## inverse spinel nickel gallate (space group Imma, #74)
r2SCAN+U results
modulus of rigidity (G): 93.7 GPa
Young's modulus: 245 GPa
Poisson ratio (ν): 0.31
D_calc: 6.16 g/cm^3
bulk modulus B: 212 GPa
Ranganathan–Ostoja-Starzewski anisotropy index: 0.37